DFT results

compound	space group	theory	result
BeZn3Se4	I-42m, #121	HSE06 hybrid DFT	calculated smallest valence-to-conduction band separation at the same k-point 3.04 eV
ReMoTaS6	P1, #1	r²SCAN+rVV10	calculated smallest valence-to-conduction band separation at the same k-point 0.77 eV
Mg3SeS2	Cc, #9	r2SCAN meta-GGA	calculated smallest valence-to-conduction band separation at the same k-point 3.74 eV
Y4C7	P21/c, #14	HSE06 hybrid DFT	calculated smallest valence-to-conduction band separation at the same k-point 0.67 eV
HfMg2O4	C2/m, #12	HSE06 hybrid DFT	calculated smallest valence-to-conduction band separation at the same k-point 5.49 eV
AgSbTe	Pnma	r²SCANh	calculated smallest valence-to-conduction band separation at the same k-point 0.21 eV; calculated density 5.95 g/cm3; E_compound − E_competing phases 15 meV/atom
Cr2FeLi3O6	C2/m, #12	HSE06 hybrid DFT	calculated smallest valence-to-conduction band separation at the same k-point 2.69 eV
BeSnP2	I-42d	r2SCAN meta-GGA	calculated smallest valence-to-conduction band separation at the same k-point 1.38 eV
AlInAg2SeS3	P1, #1	HSE06 hybrid DFT	calculated smallest valence-to-conduction band separation at the same k-point 2.09 eV
ZnCu2GeTeS3	P1, #1	HSE06 hybrid DFT	calculated smallest valence-to-conduction band separation at the same k-point 1.49 eV; calculated Eg^SOC 1.43 eV
In2C3N6	R-3c, #167	HSE06 hybrid DFT	calculated smallest valence-to-conduction band separation at the same k-point 3.37 eV
RuBi2Ba3O9	P-1, #2	HSE06 hybrid DFT	calculated smallest valence-to-conduction band separation at the same k-point 1.32 eV